Relaxed structures from a DFT study of these cases:
- a regular Si-Si bond with added F near the interface of SiO2 on Si0.5Ge0.5(001) strained to Si
- a regular Si-Si bond near the interface of SiO2 on Si0.5Ge0.5(001) strained to Si

They can include metastable forms and reference structures, such as a clean host or a free molecule. Learned potentials proposed many of the starting structures, and made any amorphous part.

A periodic cell (FGe44H6O69Si89, charge +1), relaxed in r2SCAN:
209
Lattice="10.8886 0 0 0 10.8886 0 0.5626 0.159 30.5215" pbc="T T T"
O 2.847 8.14 0.129
O 8.365 2.647 0.242
Si 4.369 4.124 0.608
Si 1.672 7.066 0.565
Si 3.918 9.303 0.609
Si 1.296 1.215 0.691
Si 7.265 1.52 0.737
Si 7.471 7.317 0.735
Si 9.108 9.069 0.707
Si 9.434 3.762 0.822
Si 2.772 5.371 1.845
Ge 0.107 8.21 1.932
Ge 5.598 8.205 1.925
Ge 5.696 2.773 2.018
Si 8.29 5.47 1.975
Si 2.794 10.858 1.988
Si 8.255 10.784 2.081
Ge 0.093 2.616 2.162
Ge 4.202 1.369 3.343
Ge 4.173 6.74 3.278
Si 1.517 4.067 3.382
Si 6.997 4.125 3.443
Ge 9.692 6.768 3.403
Si 1.455 9.531 3.397
Ge 9.605 1.216 3.513
Si 6.857 9.53 3.463
Si 2.83 8.149 4.704
Si 2.869 2.744 4.774
Si 8.299 2.703 4.8
Ge 0.151 5.38 4.835
Ge 5.521 5.399 4.79
Si 8.287 8.169 4.768
Ge 0.127 10.787 4.911
Ge 5.514 10.876 4.855
Ge 1.529 1.363 6.211
Ge 6.954 1.368 6.24
Si 9.652 3.99 6.184
Si 4.172 4.065 6.221
Ge 1.538 6.81 6.212
Ge 6.941 6.788 6.168
Si 4.095 9.496 6.166
Si 9.59 9.463 6.25
Si 8.246 5.293 7.5
Ge 5.497 8.169 7.544
Ge 5.561 2.747 7.639
Si 2.845 5.408 7.626
Ge 10.999 8.165 7.65
Si 2.81 10.832 7.618
Si 8.289 10.837 7.641
Ge 0.144 2.725 7.655
Ge 9.606 6.611 8.884
Ge 4.161 1.343 9.006
Si 1.53 4.08 9.049
Si 6.964 4.069 9.039
Ge 4.177 6.797 9.045
Si 6.836 9.528 8.95
Ge 9.631 1.336 9.079
Si 1.488 9.527 9.071
Si 8.013 7.867 10.079
Si 2.938 2.802 10.434
Ge 11.006 5.386 10.447
Ge 5.54 10.88 10.441
Ge 0.282 0.117 10.515
Si 8.305 2.759 10.465
Ge 5.611 5.432 10.45
Si 2.855 8.214 10.451
F 9.275 8.865 10.771
Ge 1.526 6.797 11.832
Ge 6.907 1.413 11.854
Ge 1.673 1.472 11.907
Si 4.25 4.113 11.868
Si 9.665 4.064 11.887
Ge 6.994 6.808 11.912
Si 4.167 9.577 11.862
Si 9.914 9.806 12.124
Ge 5.589 8.272 13.217
Si 8.186 10.862 13.232
Ge 11.09 2.766 13.29
Si 2.912 5.438 13.254
Si 8.373 5.425 13.299
Ge 11.044 8.125 13.314
Si 2.909 10.918 13.348
Ge 5.578 2.816 13.375
Ge 9.635 1.277 14.537
Ge 4.286 6.859 14.639
Si 1.538 9.472 14.625
Si 1.612 4.108 14.68
Si 6.924 9.542 14.71
Ge 4.207 1.422 14.849
Si 7.044 4.163 14.755
Ge 9.652 6.795 14.796
Si 10.967 10.735 15.891
Si 8.406 2.69 15.998
Si 2.866 8.187 16.02
Ge 11.157 5.414 16.124
Ge 5.838 5.721 16.134
Si 8.284 8.25 16.116
Si 3.042 3.013 16.242
Ge 5.644 10.912 16.208
O 1.098 0.933 16.571
Si 10.111 3.637 17.281
Si 7.349 1.184 17.446
Si 4.258 4.613 17.38
Si 1.862 6.603 17.43
Si 4.02 9.631 17.407
Si 9.471 9.766 17.401
Si 0.828 2.019 17.746
O 2.324 2.669 17.732
Ge 6.967 7.187 17.8
O 3.096 5.646 17.93
O 8.446 10.947 17.928
H 3.083 10.58 18.07
O 5.05 3.981 18.648
H 9.677 4.029 18.631
O 6.839 2.018 18.746
O 1.142 7.224 18.745
O 10.027 8.968 18.717
Si 5.378 8.571 18.928
O 11.234 1.186 19.044
Si 6.353 3.414 19.413
O 7.58 4.483 19.431
O 9.624 6.424 19.484
Si 10.667 7.679 19.48
Si 8.045 6.032 19.68
O 5.994 9.856 19.761
O 4.786 7.538 20.058
Si 10.949 1.241 20.639
O 5.879 3.12 20.908
O 9.359 1.189 21
O 11.072 8.147 20.969
O 0.701 2.624 21.135
O 4.673 0.801 21.286
O 7.766 6.335 21.258
Si 5.672 10.424 21.255
O 0.73 10.788 21.27
O 3.283 2.988 21.503
Si 4.586 7.681 21.67
Si 4.734 2.354 21.752
O 1.611 4.987 21.886
Si 10.959 9.453 21.921
O 7.063 10.922 21.876
Si 1.803 3.367 22.049
O 3.058 7.287 22.01
Si 8.623 0.273 22.134
O 4.961 9.211 22.071
O 9.375 9.728 22.153
O 5.54 6.676 22.487
Si 7.035 6.111 22.699
Si 2.346 6.083 22.825
O 7.01 4.55 23.149
O 5.219 2.533 23.286
O 0.802 9.175 23.322
O 1.526 2.834 23.544
O 8.775 0.99 23.564
O 3.487 5.244 23.609
O 1.356 6.692 23.937
O 7.727 6.969 23.882
Si 6.221 3.504 24.118
H 1.976 3.231 24.297
Si 0.682 8.055 24.48
O 10.038 7.731 24.782
Si 8.101 1.204 25.011
O 7.217 2.561 24.968
O 5.355 4.376 25.173
Si 3.924 5.114 25.15
Si 8.597 7.21 25.224
O 7.196 10.789 25.4
O 2.755 4.186 25.797
O 4.023 6.567 25.835
O 1.377 8.594 25.816
O 8.72 5.799 26.028
O 9.315 1.41 26.055
O 7.969 8.359 26.186
O 5.445 8.812 26.177
Si 6.885 9.544 26.401
H 2.824 10.603 26.361
O 0.764 2.664 26.642
Si 4.553 7.66 26.907
Si 2.162 9.435 26.95
Si 2.037 3.547 27.095
Si 10.168 2.22 27.152
O 9.378 3.599 27.501
Si 8.973 5.174 27.499
O 3.282 8.415 27.571
O 3.121 2.603 27.83
O 5.282 4.154 27.913
O 6.905 10.164 27.906
O 5.43 6.837 28.006
O 1.622 4.762 28.068
O 1.118 9.949 28.082
O 5.385 1.45 28.238
O 10.181 6.028 28.198
O 7.607 5.329 28.345
O 10.377 1.187 28.393
Si 4.569 2.817 28.506
Si 6.021 5.444 28.586
Si 6.156 0.225 28.975
Si 0.585 5.52 29.039
Si 11.02 10.748 29.079
O 9.895 9.722 29.659
O 1.408 6.715 29.759
H 7.719 7.243 29.831
O 5.094 10.211 29.811
O 7.248 0.902 29.95
O 4.412 3.113 30.096
O 10.923 4.459 30.12
H 2.415 2.248 30.183
O 5.734 5.379 30.192
O 0.914 0.291 30.427

A periodic cell (FGe44H6O69Si89, charge +1), relaxed in r2SCAN:
209
Lattice="10.8886 0 0 0 10.8886 0 0.5626 0.159 30.5215" pbc="T T T"
O 2.84 8.176 0.129
O 8.36 2.687 0.241
Si 4.367 4.157 0.609
Si 1.667 7.1 0.565
Si 3.912 9.34 0.605
Si 1.29 1.257 0.682
Si 7.261 1.562 0.741
Si 7.467 7.369 0.728
Si 9.101 9.119 0.71
Si 9.431 3.8 0.822
Si 2.772 5.407 1.85
Ge 0.097 8.249 1.923
Ge 5.594 8.246 1.921
Si 2.787 0.013 1.977
Ge 5.699 2.824 2.026
Si 8.29 5.523 1.963
Si 8.254 10.837 2.093
Ge 0.087 2.649 2.163
Ge 4.192 1.417 3.328
Ge 4.18 6.779 3.279
Si 1.51 4.101 3.384
Si 6.997 4.2 3.437
Ge 9.692 6.809 3.407
Si 1.435 9.577 3.378
Ge 9.594 1.28 3.538
Si 6.853 9.571 3.459
Si 2.804 8.184 4.67
Ge 5.5 0.034 4.833
Si 2.87 2.786 4.774
Si 8.307 2.814 4.807
Ge 0.147 5.415 4.84
Ge 5.54 5.464 4.817
Si 8.284 8.212 4.769
Ge 0.119 10.823 4.913
Si 4.047 9.548 6.113
Ge 1.517 1.407 6.203
Ge 6.923 1.467 6.176
Si 4.178 4.113 6.219
Si 9.635 4.095 6.25
Ge 1.546 6.838 6.202
Ge 6.961 6.86 6.215
Si 9.583 9.493 6.259
Ge 5.434 8.242 7.501
Si 8.285 0.08 7.557
Ge 5.57 2.809 7.643
Si 2.864 5.445 7.636
Si 8.277 5.429 7.633
Ge 11.027 8.194 7.646
Si 2.804 10.874 7.603
Ge 0.14 2.763 7.656
Si 6.621 9.861 8.733
Ge 4.146 1.394 8.985
Si 1.576 4.057 9.045
Ge 9.758 6.671 9.035
Si 1.517 9.533 9.048
Ge 9.632 1.358 9.071
Si 6.986 4.095 9.068
Ge 4.21 6.828 9.062
F 7.504 8.639 9.645
Ge 5.498 0.072 10.476
Si 2.893 2.745 10.465
Si 8.317 2.76 10.482
Ge 0.22 5.314 10.501
Ge 5.622 5.425 10.477
Si 2.856 8.206 10.457
Ge 11.039 10.845 10.476
Si 8.626 7.829 10.729
Ge 1.586 1.335 11.876
Ge 6.946 1.401 11.889
Si 9.691 4.027 11.921
Si 4.248 4.067 11.883
Ge 1.58 6.763 11.874
Si 4.19 9.54 11.864
Si 9.688 9.491 11.907
Ge 7.028 6.684 12.012
Ge 5.623 8.234 13.23
Si 8.226 10.783 13.203
Ge 11.099 2.693 13.302
Si 2.943 5.396 13.287
Ge 11.022 8.079 13.281
Si 2.896 10.858 13.345
Ge 5.588 2.78 13.397
Si 8.382 5.315 13.395
Ge 9.622 1.217 14.532
Si 1.508 9.42 14.611
Si 1.618 4.059 14.683
Ge 4.304 6.829 14.656
Si 6.941 9.52 14.714
Ge 4.198 1.375 14.842
Si 7.037 4.083 14.829
Ge 9.671 6.748 14.81
Si 10.96 10.695 15.894
Si 8.41 2.61 16.028
Si 2.845 8.139 16.013
Ge 11.164 5.362 16.137
Si 8.296 8.213 16.116
Si 3.053 2.974 16.243
Ge 5.848 5.695 16.162
Ge 5.643 10.876 16.21
O 1.099 0.891 16.564
Si 10.113 3.586 17.292
Si 4.264 4.574 17.391
Si 1.865 6.554 17.444
Si 4.006 9.59 17.39
Si 9.475 9.722 17.413
Si 7.348 1.127 17.479
Si 0.838 1.975 17.744
O 2.336 2.621 17.731
Ge 6.976 7.167 17.813
O 3.099 5.6 17.947
O 8.432 10.878 17.962
H 3.078 10.543 18.061
H 9.681 3.978 18.643
O 5.057 3.931 18.654
O 10.039 8.925 18.725
O 6.848 1.975 18.775
O 1.152 7.18 18.762
Si 5.367 8.548 18.922
O 0.363 1.147 19.047
Si 6.362 3.379 19.425
O 7.582 4.457 19.441
O 9.634 6.384 19.497
Si 10.676 7.639 19.494
Si 8.051 6.005 19.687
O 5.963 9.845 19.751
O 4.772 7.519 20.054
Si 10.961 1.209 20.639
O 5.889 3.099 20.924
O 9.369 1.158 20.992
O 11.072 8.116 20.983
O 0.71 2.593 21.142
O 4.676 0.786 21.311
O 7.766 6.324 21.261
Si 5.667 10.403 21.254
O 0.741 10.758 21.274
O 3.29 2.976 21.51
Si 4.575 7.663 21.665
Si 4.739 2.341 21.767
O 1.606 4.964 21.894
Si 10.966 9.428 21.929
O 7.071 10.884 21.86
O 3.046 7.271 22.009
Si 8.626 0.252 22.129
Si 1.807 3.345 22.055
O 4.956 9.19 22.07
O 9.386 9.711 22.173
O 5.53 6.656 22.478
Si 7.029 6.106 22.698
Si 2.339 6.066 22.827
O 7.014 4.547 23.152
O 5.219 2.53 23.303
O 0.815 9.154 23.329
O 8.761 0.993 23.55
O 1.537 2.812 23.552
O 3.489 5.238 23.611
O 1.35 6.67 23.945
O 7.702 6.974 23.886
Si 6.224 3.507 24.124
H 1.988 3.217 24.301
Si 0.675 8.034 24.484
O 10.024 7.721 24.764
Si 8.108 1.215 25.004
O 7.224 2.57 24.976
O 5.363 4.388 25.177
Si 3.933 5.127 25.15
Si 8.583 7.217 25.22
O 7.207 10.803 25.406
O 2.765 4.205 25.807
O 4.035 6.587 25.824
O 1.352 8.564 25.834
O 9.334 1.431 26.035
O 8.705 5.809 26.03
O 7.969 8.371 26.188
O 5.447 8.839 26.182
H 2.793 10.594 26.321
Si 6.891 9.562 26.407
O 0.768 2.695 26.644
Si 4.556 7.68 26.901
Si 2.146 9.433 26.94
Si 10.171 2.243 27.142
Si 2.042 3.571 27.102
O 9.372 3.615 27.498
Si 8.969 5.189 27.501
O 3.28 8.429 27.564
O 3.121 2.624 27.843
O 5.281 4.18 27.917
O 6.913 10.187 27.911
O 5.434 6.861 28.001
O 1.63 4.789 28.073
O 1.113 9.962 28.075
O 5.393 1.477 28.236
O 10.182 6.045 28.192
O 10.376 1.208 28.382
O 7.609 5.348 28.357
Si 4.573 2.841 28.51
Si 6.021 5.47 28.588
Si 6.16 0.251 28.976
Si 0.587 5.547 29.038
Si 11.022 10.774 29.07
O 9.891 9.762 29.661
O 1.404 6.744 29.759
H 7.72 7.293 29.823
O 5.091 10.24 29.805
O 7.242 0.932 29.962
O 4.421 3.136 30.102
O 10.925 4.488 30.121
H 2.399 2.309 30.185
O 5.727 5.414 30.193
O 0.926 0.325 30.41

A periodic cell (FGe44H6O69Si89, charge +1), relaxed in r2SCAN:
209
Lattice="10.8886 0 0 0 10.8886 0 0.5626 0.159 30.5215" pbc="T T T"
O 2.891 8.136 0.125
O 8.406 2.646 0.241
Si 4.413 4.129 0.607
Si 1.716 7.063 0.565
Si 3.965 9.299 0.598
Si 1.336 1.218 0.682
Si 7.307 1.52 0.736
Si 7.526 7.322 0.732
Si 9.161 9.078 0.717
Si 9.477 3.761 0.818
Si 2.82 5.374 1.852
Ge 0.163 8.211 1.937
Ge 5.649 8.205 1.914
Ge 5.742 2.777 2.017
Si 8.339 5.472 1.971
Si 2.844 10.861 1.967
Si 8.303 10.796 2.088
Ge 0.139 2.618 2.156
Ge 4.238 1.375 3.332
Ge 4.24 6.738 3.276
Si 1.559 4.065 3.384
Si 7.052 4.124 3.438
Ge 9.742 6.766 3.401
Si 1.538 9.526 3.387
Ge 9.653 1.234 3.523
Si 6.904 9.529 3.456
Si 2.914 8.148 4.712
Si 2.915 2.747 4.778
Si 8.355 2.732 4.823
Ge 0.195 5.377 4.835
Ge 5.585 5.393 4.789
Si 8.335 8.167 4.762
Ge 5.552 10.878 4.835
Ge 0.204 10.786 4.873
Ge 1.568 1.36 6.206
Ge 6.987 1.365 6.211
Si 9.69 4.034 6.232
Si 4.228 4.068 6.222
Ge 1.611 6.79 6.188
Ge 7.009 6.772 6.174
Si 4.183 9.495 6.188
Si 9.689 9.45 6.204
Si 8.39 10.857 7.549
Ge 5.642 2.772 7.637
Si 2.902 5.407 7.636
Si 8.329 5.372 7.594
Ge 0.195 8.141 7.613
Ge 5.585 8.15 7.574
Si 2.84 10.809 7.606
Ge 0.177 2.719 7.659
Si 7.253 9.267 8.798
Ge 4.148 1.396 8.937
Si 1.576 4.056 9.046
Ge 9.763 6.659 8.988
Si 1.507 9.519 9.046
Ge 9.639 1.337 9.07
Si 6.999 4.104 9.062
Ge 4.217 6.806 9.069
F 6.518 10.126 10.058
Si 8.442 8.026 10.367
Si 2.885 2.747 10.479
Si 8.299 2.76 10.474
Ge 0.2 5.328 10.479
Ge 5.606 5.414 10.479
Si 2.847 8.214 10.453
Ge 11.028 10.84 10.481
Ge 5.134 0.424 10.847
Si 9.578 9.486 11.798
Ge 1.534 1.364 11.883
Si 4.215 4.098 11.895
Si 9.651 4.07 11.905
Ge 1.533 6.796 11.863
Ge 7.006 6.827 11.855
Ge 6.902 1.555 12.013
Si 4.034 9.57 11.984
Ge 10.933 8.136 13.219
Ge 5.597 8.278 13.203
Si 8.178 10.805 13.167
Ge 11.049 2.74 13.297
Si 2.897 5.437 13.278
Si 8.321 5.435 13.305
Si 2.767 10.913 13.431
Ge 5.53 2.904 13.493
Ge 9.569 1.248 14.509
Ge 4.272 6.874 14.632
Si 1.391 9.439 14.624
Si 1.582 4.094 14.679
Si 6.902 9.562 14.701
Si 7.019 4.215 14.825
Ge 9.628 6.795 14.776
Ge 4.148 1.419 14.87
Si 10.887 10.741 15.909
Si 8.363 2.671 15.991
Si 2.796 8.178 15.982
Ge 11.113 5.402 16.113
Si 8.266 8.262 16.101
Ge 5.805 5.77 16.176
Ge 5.596 10.904 16.206
Si 3.012 3.022 16.256
O 1.052 0.933 16.549
Si 10.07 3.621 17.27
Si 4.219 4.633 17.396
Si 1.816 6.601 17.413
Si 3.958 9.613 17.383
Si 9.413 9.781 17.424
Si 7.29 1.187 17.451
Si 0.793 2.013 17.735
O 2.288 2.662 17.736
Ge 6.952 7.225 17.811
O 3.043 5.652 17.94
O 8.369 10.942 17.954
H 3.033 10.569 18.052
H 9.625 4.014 18.617
O 6.782 2.037 18.741
O 5.003 4.006 18.672
O 1.1 7.258 18.713
O 9.963 8.979 18.741
Si 5.336 8.583 18.918
O 11.21 1.179 19.036
Si 6.314 3.433 19.418
O 7.542 4.502 19.427
O 9.606 6.421 19.477
Si 10.633 7.688 19.475
Si 8.023 6.045 19.677
O 5.924 9.884 19.743
O 4.772 7.54 20.056
Si 10.939 1.236 20.631
O 5.861 3.131 20.918
O 9.349 1.181 20.991
O 11.055 8.144 20.964
O 0.692 2.618 21.131
O 4.66 0.808 21.319
O 7.76 6.347 21.259
Si 5.649 10.427 21.255
O 0.724 10.785 21.26
O 3.271 2.991 21.526
Si 4.578 7.679 21.668
Si 4.724 2.363 21.771
O 1.597 4.984 21.892
Si 10.957 9.451 21.917
O 7.059 10.901 21.855
O 3.051 7.281 22.007
Si 8.614 0.269 22.126
Si 1.785 3.364 22.054
O 4.951 9.208 22.072
O 9.377 9.73 22.169
O 5.535 6.677 22.487
Si 7.032 6.116 22.698
Si 2.342 6.078 22.825
O 7.017 4.554 23.146
O 5.221 2.543 23.302
O 0.819 9.171 23.308
O 8.756 1.005 23.548
O 1.497 2.835 23.55
O 3.489 5.243 23.606
O 1.36 6.689 23.945
O 7.723 6.971 23.885
Si 6.231 3.514 24.123
H 1.962 3.225 24.298
Si 0.689 8.059 24.472
O 10.041 7.746 24.761
Si 8.109 1.216 25.006
O 7.225 2.573 24.979
Si 3.935 5.123 25.145
O 5.371 4.398 25.174
Si 8.608 7.215 25.215
O 7.213 10.797 25.4
O 2.775 4.184 25.795
O 4.032 6.578 25.828
O 1.38 8.599 25.811
O 9.338 1.425 26.036
O 8.753 5.807 26.021
O 7.984 8.36 26.184
O 5.463 8.823 26.184
H 2.841 10.602 26.338
Si 6.906 9.55 26.399
O 0.791 2.663 26.652
Si 4.567 7.666 26.903
Si 2.176 9.44 26.936
Si 10.187 2.225 27.144
Si 2.066 3.547 27.097
O 9.401 3.606 27.495
Si 9.003 5.183 27.493
O 3.293 8.421 27.564
O 3.154 2.607 27.832
O 5.317 4.156 27.913
O 6.946 10.17 27.902
O 5.443 6.839 28.001
O 1.659 4.767 28.066
O 1.139 9.963 28.069
O 5.422 1.454 28.241
O 10.215 6.03 28.196
O 7.635 5.348 28.336
O 10.382 1.185 28.383
Si 4.604 2.821 28.506
Si 6.049 5.452 28.58
Si 6.194 0.227 28.972
Si 0.62 5.523 29.036
Si 11.043 10.757 29.071
O 9.931 9.725 29.665
O 1.443 6.713 29.763
H 7.782 7.251 29.826
O 5.134 10.204 29.797
O 7.284 0.9 29.954
O 4.452 3.118 30.098
O 10.959 4.455 30.111
H 2.456 2.256 30.179
O 5.771 5.386 30.189
O 0.944 0.308 30.413

A periodic cell (FGe44H6O69Si89, net moment 1 μB), relaxed in r2SCAN:
209
Lattice="10.8886 0 0 0 10.8886 0 0.5626 0.159 30.5215" pbc="T T T"
O 2.868 8.163 0.126
O 8.387 2.675 0.24
Si 4.395 4.156 0.621
Si 1.694 7.092 0.58
Si 3.943 9.322 0.614
Si 1.335 1.242 0.682
Si 7.289 1.551 0.749
Si 7.5 7.382 0.717
Si 9.142 9.121 0.724
Si 9.457 3.794 0.814
Si 2.808 5.409 1.866
Si 8.316 5.532 1.933
Ge 0.138 8.246 1.946
Ge 5.627 8.235 1.933
Ge 5.721 2.803 2.028
Si 2.828 10.885 1.984
Ge 0.135 2.654 2.141
Si 8.29 10.835 2.103
Ge 4.209 6.778 3.308
Ge 4.229 1.388 3.354
Si 1.546 4.094 3.391
Si 7.016 4.223 3.396
Ge 9.707 6.801 3.405
Si 1.503 9.562 3.404
Ge 9.643 1.292 3.523
Si 6.887 9.565 3.466
Si 8.366 2.876 4.739
Si 2.885 8.199 4.738
Si 2.898 2.764 4.782
Ge 0.184 5.423 4.835
Ge 5.556 5.429 4.823
Si 8.294 8.191 4.778
Ge 0.165 10.828 4.896
Ge 5.557 10.908 4.869
Ge 7.003 1.542 6.094
Ge 1.565 1.381 6.222
Si 4.197 4.07 6.242
Si 9.682 4.094 6.243
Ge 1.582 6.827 6.214
Ge 6.974 6.811 6.218
Si 4.168 9.518 6.224
Si 9.646 9.469 6.225
Si 8.507 0.25 7.377
Ge 0.182 2.762 7.647
Si 2.84 5.384 7.64
Si 8.304 5.407 7.62
Ge 5.499 8.115 7.617
Ge 0.155 8.175 7.648
Si 2.846 10.849 7.636
Ge 5.612 2.761 7.651
F 7.219 10.483 8.275
Ge 4.197 1.346 9.02
Ge 9.65 6.766 9.033
Ge 9.687 1.384 9.077
Si 1.538 4.07 9.063
Si 6.986 4.095 9.064
Ge 4.152 6.748 9.074
Si 1.518 9.521 9.059
Si 6.512 9.13 9.477
Si 2.89 2.735 10.447
Si 8.29 2.736 10.472
Ge 5.6 5.411 10.487
Ge 11.012 5.361 10.463
Si 8.322 8.122 10.454
Si 2.844 8.185 10.472
Ge 11.025 10.83 10.485
Ge 5.42 10.887 10.592
Si 9.594 9.476 11.842
Ge 1.56 1.346 11.87
Ge 6.902 1.387 11.896
Si 9.641 4.041 11.903
Si 4.221 4.056 11.882
Ge 1.521 6.757 11.859
Ge 7.01 6.776 11.916
Si 4.075 9.543 11.959
Ge 10.946 8.097 13.232
Ge 5.574 8.227 13.221
Si 8.206 10.79 13.196
Ge 11.06 2.714 13.278
Si 2.903 5.397 13.268
Si 8.323 5.363 13.338
Ge 5.555 2.779 13.399
Si 2.796 10.873 13.401
Ge 9.592 1.232 14.522
Ge 4.263 6.828 14.648
Si 1.413 9.411 14.615
Si 1.583 4.064 14.671
Si 6.901 9.524 14.696
Ge 4.156 1.382 14.848
Si 7.003 4.114 14.796
Ge 9.629 6.754 14.781
Si 10.903 10.706 15.902
Si 8.366 2.628 16.002
Si 2.797 8.146 15.994
Ge 11.123 5.372 16.116
Si 8.264 8.224 16.097
Si 3.019 2.989 16.237
Ge 5.809 5.697 16.154
Ge 5.603 10.875 16.201
O 1.071 0.876 16.576
Si 10.074 3.591 17.268
Si 4.225 4.59 17.389
Si 1.825 6.563 17.422
Si 3.967 9.586 17.382
Si 9.42 9.739 17.41
Si 7.301 1.142 17.456
Si 0.802 1.985 17.727
O 2.296 2.635 17.725
Ge 6.944 7.177 17.793
O 3.058 5.615 17.948
O 8.378 10.894 17.966
H 3.048 10.534 18.073
H 9.654 3.978 18.627
O 5.005 3.954 18.669
O 1.112 7.201 18.74
O 9.986 8.944 18.731
O 6.8 1.994 18.757
Si 5.342 8.551 18.908
O 11.224 1.174 19.049
Si 6.323 3.394 19.411
O 7.545 4.469 19.433
O 9.603 6.392 19.487
Si 10.638 7.652 19.473
Si 8.016 6.02 19.664
O 5.937 9.848 19.748
O 4.77 7.519 20.059
Si 10.94 1.22 20.635
O 5.868 3.107 20.919
O 9.349 1.165 20.995
O 11.047 8.119 20.968
O 0.689 2.595 21.164
O 7.747 6.332 21.25
Si 5.651 10.406 21.248
O 4.662 0.789 21.317
O 0.719 10.764 21.264
O 3.273 2.972 21.532
Si 4.573 7.667 21.665
Si 4.729 2.344 21.767
O 1.597 4.967 21.9
Si 10.949 9.43 21.912
O 7.055 10.887 21.861
O 3.044 7.274 22.011
Si 8.61 0.254 22.126
Si 1.79 3.347 22.066
O 4.946 9.195 22.075
O 9.371 9.713 22.173
O 5.527 6.668 22.494
Si 7.027 6.111 22.69
Si 2.337 6.069 22.825
O 7.014 4.551 23.147
O 5.222 2.531 23.302
O 0.81 9.156 23.309
O 8.755 0.992 23.549
O 1.517 2.83 23.57
O 3.489 5.241 23.608
O 1.351 6.676 23.947
O 7.718 6.971 23.877
Si 6.227 3.509 24.119
H 1.979 3.236 24.311
Si 0.681 8.047 24.473
O 10.034 7.737 24.77
Si 8.114 1.22 25.006
O 7.228 2.575 24.975
Si 3.939 5.13 25.145
O 5.367 4.39 25.172
Si 8.593 7.218 25.213
O 7.213 10.808 25.413
O 2.772 4.208 25.802
O 4.046 6.588 25.82
O 1.373 8.589 25.811
O 9.346 1.439 26.03
O 8.725 5.811 26.023
O 7.972 8.368 26.18
O 5.454 8.841 26.192
H 2.83 10.596 26.331
Si 6.9 9.562 26.411
O 0.786 2.694 26.654
Si 4.566 7.675 26.905
Si 2.164 9.438 26.936
Si 10.185 2.244 27.144
Si 2.064 3.572 27.105
O 9.387 3.618 27.491
Si 8.995 5.196 27.496
O 3.284 8.419 27.562
O 3.155 2.628 27.829
O 5.323 4.172 27.916
O 6.934 10.184 27.913
O 5.445 6.852 28.001
O 1.663 4.793 28.074
O 1.125 9.969 28.062
O 10.217 6.048 28.174
O 5.413 1.471 28.251
O 10.387 1.204 28.378
O 7.637 5.365 28.353
Si 4.6 2.842 28.514
Si 6.049 5.468 28.593
Si 6.183 0.243 28.988
Si 0.612 5.546 29.037
Si 11.043 10.775 29.072
O 9.921 9.76 29.666
O 1.424 6.737 29.771
H 7.74 7.337 29.809
O 5.119 10.222 29.807
O 7.274 0.92 29.963
O 4.434 3.152 30.098
O 10.934 4.471 30.091
H 2.459 2.266 30.169
O 5.762 5.407 30.196
O 0.956 0.324 30.403
